First-principles data

* Ga vacancy with added 3 H near the interface of Al2O3 on As-terminated In0.5Ga0.5As(001), top interface Al₂O₃/In₀.₅Ga₀.₅As(001) with As termination, no. 1, 5.4 Å on the In₀.₅Ga₀.₅As side: DFT (r2SCAN) (remark: one site in one model; the defect moves or rebonds away from this site; not checked against measurements) binding energy (positive if bound) relative to 3 separate atoms of interstitial H 9.1 Å into the In0.5Ga0.5As (Fermi level at the VBM of In0.5Ga0.5As) 3.29 eV, binding energy (positive if bound) relative to 3 separate atoms of interstitial H 9.1 Å into the In0.5Ga0.5As (Fermi level at mid-gap of In0.5Ga0.5As) 3.68 eV, binding energy (positive if bound) relative to 3 separate atoms of interstitial H 9.1 Å into the In0.5Ga0.5As (Fermi level at the CBM of In0.5Ga0.5As) 4.06 eV